Computed values

## tetragonal SrCd$_{2}$PtPb [I4mm]
MACE-MPA-0 (machine-learned potential) results
formation energy: -0.42 eV/atom

## cubic Rb$_{2}$ZrBr$_{6}$ [Fm$\bar{3}$m]
DFT-PBEsol results
formation energy: -1.78 eV/atom

## trigonal BaSrSeSO$_{8}$ [P3m1]
DFT (LDA) results
remark: doubtful: it includes the strain energy of another functional's geometry
formation energy: -2.20 eV/atom

## Ta2ZrWC3 [R3m]
optB88-vdW results
remark: doubtful: it includes the strain energy of another functional's geometry
formation energy: -0.56 eV/atom

## orthorhombic CdMg$_{3}$Te$_{4}$ [Pmm2]
PET-OMat-S (machine-learned potential) results
formation energy: -0.78 eV/atom

## tetragonal K$_{2}$CdGeTe$_{4}$ [I$\bar{4}$]
DFT-r2SCAN results
formation energy: -0.70 eV/atom

## Rb2AuI [Fm-3m]
WC results
remark: doubtful: it includes the strain energy of another functional's geometry
formation energy: -0.83 eV/atom

## tetragonal Mg$_{2}$Ge (magnesium germanide) [P4/nmm]
DFT-PBEsol results
formation energy: -0.21 eV/atom
lab value: Mg2Ge (Fm-3m): formation enthalpy -27.53 kcal/mol (298 K)

## orthorhombic TaVSn [Imma]
MACE-MPA-0 (machine-learned potential) results
formation energy: 0.09 eV/atom

## Ti2GeSi2 [Immm]
DFT-PBEsol results
formation energy: -0.56 eV/atom

## PtMoTe4 [P-6m2]
DFT (LDA) results
formation energy: -0.18 eV/atom

## tetragonal Mn$_{2}$C [I4/mcm]
PET-OMat-S (machine-learned potential) results
formation energy: 0.06 eV/atom

## orthorhombic HfTaGe [Fmmm]
DFT-HSE06 results
formation energy: -0.58 eV/atom

## manganese cobalt gold nitride (MnCo2AuN) [P4/mmm]
DFT-HSE06 results
formation energy: -0.27 eV/atom

## orthorhombic Ti$_{3}$Mg$_{5}$ [Pmmm]
AM05 results
remark: doubtful: it includes the strain energy of another functional's geometry
formation energy: 0.20 eV/atom

## tetragonal Sr$_{2}$IrZnC [P4/mmm]
DFT-r2SCAN results
formation energy: -0.26 eV/atom

## tetragonal ScIr$_{2}$In [P4/mmm]
vdW-DF2 results
formation energy: -0.62 eV/atom

## hexagonal CsRbLa$_{2}$O$_{4}$ [P$\bar{6}$m2]
DFT (LDA) results
remark: doubtful: it includes the strain energy of another functional's geometry
formation energy: -2.89 eV/atom

## SiWCN [P3m1]
DFT-r2SCAN results
formation energy: -0.10 eV/atom

## hexagonal ZrVB$_{4}$ [P6/mmm]
AM05 results
remark: doubtful: it includes the strain energy of another functional's geometry
formation energy: -0.95 eV/atom

## cubic Sr$_{4}$S$_{3}$Se [Pm$\bar{3}$m]
DFT (LDA) results
formation energy: -2.26 eV/atom

## cubic LiMoOsGa [F$\bar{4}$3m]
PET-MAD-S 1.6 (machine-learned potential) results
formation energy: -0.16 eV/atom

## rhombohedral Hf$_{3}$Mg$_{2}$ [R$\bar{3}$m]
DFT (LDA) results
remark: doubtful: it includes the strain energy of another functional's geometry
formation energy: 0.23 eV/atom

## tetragonal HfZrPb [P4/nmm]
MACE-MPA-0 (machine-learned potential) results
formation energy: -0.12 eV/atom